Computed values

Calculations on a surface Al atom (bonded to 9 Al, and to Sn of the adsorbate; 0.1 Å above the adsorbate-free surface's top heavy atom) beside intact adsorbed Sn(NMe2)4 on pristine Al(111) (surface coverage 0.91 nm⁻²) with r2SCAN+rVV10 (remark: partly dissociated, with a bond stretched by over 18%; at best metastable, as a reacted form is lower) yield a shortest bond length Al-Al of 2.81 Å, a longest bond length Al-Al of 2.93 Å and a bond length Al-Sn (to the adsorbate) of 2.99 Å.